compound & functional & result \\
\hline
niobium-doped WSe$_2$ with a dopant concentration of 10^20.5 cm⁻³, annealed at 800 °C after growth at 1100 °C, an anion share of 0.5 and a hydrogen partial pressure of 10^−1.5 bar & VASP (PBEsol with hybrid band edges) & common logarithm of the number of holes per cubic centimeter 20.50; acceptor level E$_A$ 0.139 eV; log₁₀ of the solute saturation concentration in cm⁻³ 20.87; supersaturation (μ − μ$_{sat}$) -0.234 eV \\
10^20.6 cm⁻³ Ga-doped 4H-SiC from growth at 2200 °C and anion share 0.8 & VASP (PBEsol with hybrid band edges) & common logarithm of the number of holes per cubic centimeter 16.27; supersaturation (μ − μ$_{sat}$) 0.968 eV \\
SnSe, doped with 10^15 cm⁻³ Ag, grown at 500 °C with anion share 1 & HSE (33% exact exchange) defect energies in mass action & common logarithm of the number of holes per cubic centimeter 19.03; log10 of the compensating charge concentration in cm⁻³ 14.11; supersaturation (μ − μ$_{sat}$) -0.732 eV \\
InAs with 10^20 cadmium dopant atoms per cubic centimetre, synthesized at 900 °C with the anion share set to 1 & VASP (PBEsol with hybrid band edges) & common logarithm of the number of holes per cubic centimeter 19.60; log₁₀ of the solute saturation concentration in cm⁻³ 20.14; supersaturation (μ − μ$_{sat}$) -0.0287 eV \\